{"compound": "underdense amorphous InGaZnO4 of density 5.53 g/cm³", "system": "O atom (bonded to 2 In and 1 Ga; 2.90 Å from the defect) at interstitial H (charge -1; as H on metal; nearest metals Ga at 1.5 Å, Ga at 2.5 Å, Zn at 2.8 Å, Ga at 3.3 Å and Ga at 3.4 Å)", "method": "LAK on r²SCAN geometries", "remark": "such values missed their lab check; a learned potential made the glass; usually not the lowest form at this charge; includes a lasting rearrangement of the glass", "nuclear quadrupole coupling constant C_Q of ¹⁷O [MHz]": 3.96}